DFT results

| Compound | System | Theory | Remark | Result |
|---|---|---|---|---|
| wurtzite-structure GaN containing 4.17 at.% magnesium and 4.17 at.% hafnium relative to total cations | stress-free, one quasi-random Ga44Mg2Hf2N48 cell, uniform polarization reversal through the layered hexagonal structure | r2SCAN+rVV10 | this method missed its lab check; real films switch at far lower fields | intrinsic coercive field from the maximum slope of the switching path, forward 36.5 MV/cm; backward intrinsic coercive field (maximum-slope estimate from the switching path) 35.4 MV/cm |
| a-InGaZnO (In:Ga:Zn = 3:2:1) with one O atom replaced by Cl | mean over sites, Fermi level at the conduction band minimum, against ½Cl2 and ½O2 | HSE06 | a learned potential made the glass; not checked against measurements | formation energy in charge state +1 1.78 eV |
| an isolated pair of neutral Ne and Ru atoms | lowest electronic state found, spin-unrestricted | scalar-relativistic r2SCAN | - | net number of unpaired spins at a separation of 1.2 Å 2; net number of unpaired spins at a separation of 1.3 Å 2; net number of unpaired spins at a separation of 1.4 Å 2; net number of unpaired spins at a separation of 1.5 Å 2; net number of unpaired spins at a separation of 1.6 Å 2; net number of unpaired spins at a separation of 1.8 Å 4 |
| β-Si3N4(0001) with 6.0 OH and 6.0 NH per nm² | reaction RuCpEt(CO)2 → Ru(C5H5)Et(CO)* + CO (RuCpEt(CO)2 = dicarbonyl(cyclopentadienyl)(ethyl)ruthenium), 1.50 nm² cell, gas at 10 Pa | transition-state theory on rev-vdW-DF2//r2SCAN+rVV10 | this method missed its lab check on sticking probabilities; the slab has a lower form; with estimated vibrations | log10(net TOF / s⁻¹) at 150 °C, without competing reactions -19.7; log10(net TOF / s⁻¹) at 250 °C, without competing reactions -16.2; log10(net TOF / s⁻¹) at 350 °C, without competing reactions -13.8; log10(net TOF / s⁻¹) at 450 °C, without competing reactions -12.0 |
| monoclinic (P21/c) ZrO2 supercell with 12.5 La atoms per 100 cation sites and 3.12 compensating vacancies per 100 O sites, with the dopants filling consecutive cation planes stacked along [001] of the polar phase | stress-free, Zr28La4O62 cell | r2SCAN+rVV10 | - | Born effective charge Z* of La (average) 4.32 e; Born effective charge Z* of Zr (average) 5.27 e; Born effective charge Z* of O (average) -2.66 e |
| amorphous 10:1:1 indium-gallium-zinc oxide | O atom (bonded to 4 In at 2.13 to 2.38 Å), defect-free, quenched sample 2 | LAK on r2SCAN geometries | such values missed their lab check; a learned potential made the glass | ¹⁷O quadrupole coupling C_Q (eQV_zz/h) -2.49 MHz |
| amorphous MoO3 surface (4.1 OH nm⁻²) representing the native oxide on Mo relative to the amorphous SiO2 surface (4.1 OH nm⁻²) | initial uptake of tricarbonyl(trimethylenemethane)ruthenium with no inhibitor, precursor at 10 Pa | transition-state theory on HSE06-D3(BJ)//r2SCAN+rVV10 (no better than guessing on published processes) | r2SCAN+rVV10 missed its lab check on sticking probabilities; first steps on ideal surfaces, not a film's selectivity; one patch of a glass that a learned potential made; the reference surface relaxed to a lower form; the slab has a lower form; this approach missed its lab check on selectivity; uptake on oxidised Mo may be too low | log₁₀(r(oxidised Mo)/r(SiO2)), T = 150 °C 2.9 |
| an isolated pair of neutral Ne and V atoms | lowest electronic state found, spin-unrestricted | scalar-relativistic MP2 | unlike r2SCAN's | net number of unpaired spins at a separation of 1.3 Å 3; net number of unpaired spins at a separation of 1.4 Å 3 |